Pd2SiGeS8 (P-1) was studied in r²SCAN+D3(BJ), where its theoretical density equals 4.202 g/cc, its mean nearest-neighbour distance equals 2.330 Å, its a-axis length equals 5.926 Å, its unit-cell edge length b equals 6.822 Å, its lattice constant c equals 6.822 Å and its average nearest-neighbor distance around Si (CN = 6) equals 2.313 Å.
Ca3HgF8 (calcium mercury fluoride) (Pm-3m) was studied in B3PW91 (remark: doubtful: it includes the strain energy of another functional's geometry), where its ΔH_mix relative to CaF2 (Fm-3m) and HgF2 (Fm-3m) equals 0.248 meV atom⁻¹.
NiCu2Al (F-43m) (on the lattice of PtCu2Al) was studied in DFT-PBEsol, where its near-Fermi-level density of states (DOS, window half-width ≈ 0.2 eV) equals 0.437 states/eV per atom, its mean carrier speed at the Fermi energy equals 7.677 10⁵ m/s and its maximum spin magnetic moment on a single atom equals 0.000 Bohr magnetons.
MgZn2S2Te (Imm2) was studied in DFT-r2SCAN, where its κl,avg (300 K) equals 9.199 W m⁻¹ K⁻¹ and its mean phonon thermal conductivity κph at 300 K, excluding phonon-isotope scattering equals 9.562 W m⁻¹ K⁻¹.
RbNa2CuS2 (rubidium sodium copper sulfide) (I4/mmm) was studied in MACE-MPA-0 (machine-learned potential), where its volume per atom equals 27.7 Å3/atom.
Within PET-OMat-S (machine-learned potential), NaLiSn2Br6 (R3) is found to have an elastic constant C44 of 5.31 GPa, a Poisson's ratio (Hill) of 0.286, a polycrystalline P-wave velocity of 2.045 km/s, a transverse elastic wave velocity in the polycrystal of 1.119 km/s and a Debye characteristic temperature from elastic data of 116.0 K.
Within DFT-HSE06, LaInSe2 (lanthanum indium selenide) (Amm2) (on the lattice of LaInTe2) is found to have a calculated smallest valence-to-conduction band gap at the same k-point of 0.556 eV.
Within DFT-PBEsol, LuSc3S3O4 (Amm2) is found to have a ΔHf of -2.82 eV atom⁻¹.